NiCaF₆ in R-3, No. 148 by DD-RSH-CAM → calculated E_g 8.19 eV
In₂CuAsTe₂ in I-4m2, No. 119 by M08-SO → calculated E_g 1.76 eV
Al4AsSe3 in I4/mmm, on the lattice of Al4AsS3 by HSE06 hybrid DFT → calculated E_g 0.00 eV
Hf3ZrRh2 in P4/mmm by HSE06 hybrid DFT → calculated E_g 0.00 eV
GeSi₄ in I-4m2, No. 119, at 1 GPa by DD-PBE0 → calculated E_g 0.89 eV; vs expt.: Si0.8Ge0.2 (alloy, amorphous): optical gap = 1.62 eV (film, hydrogenated (a-Si1-xGex:H), glow discharge)
Mg₂STe in I-42d, No. 122 by evGW0@r2SCAN → calculated E_g 4.17 eV
InPd₂Au₂ in C2/m, No. 12 by HSE06 hybrid DFT → calculated E_g 0.00 eV
SrBaPF in P4/nmm, No. 129 by HSE06 hybrid DFT → calculated E_g 2.05 eV